With LDA, we obtain for Ti3Co2Ga3 (space group P-62m) (remark: doubtful: it includes the strain energy of another functional's geometry) a formation energy of -0.56 eV per atom.

Calculations on InSbS (space group C2/m) with r2SCAN+D3(BJ) yield a mean spacing of the layers of 5.641 Å.

With PBEsol, we obtain for tetragonal AuPd₃Fe₂ (space group P4/mmm, no. 123) a volume of 14.1 Å³ per atom.

With LDA, we obtain for monoclinic InAlBr₆ (space group C2, no. 5) a calculated band gap of 2.59 eV.

Calculations on the hexagonal PdZrSi(10-10) surface (space group P-62m, no. 189) (17.1 Å film) with r2SCAN yield a density of states within about 0.2 eV of the Fermi level of 0.492 states/eV per atom.

With vdW-DF2, we obtain for the trigonal Cd₂Mg₂S₃Te(11-20) surface (space group P3m1, no. 156) (8.4 Å film) (remark: doubtful: it includes the strain energy of another functional's geometry) a surface energy of 0.34 J/m².

Calculations on Li substituting for Ni in ZrNiAuAl (space group P-6m2) (1 in 8) with r2SCAN yield a substitution energy of 0.86 eV.

Calculations on O incorporated on the P sublattice (O_P) in rhombohedral Cu₄CaP₂ (space group R-3m, no. 166) (1 in 8) with r2SCAN yield a substitution energy of -1.13 eV.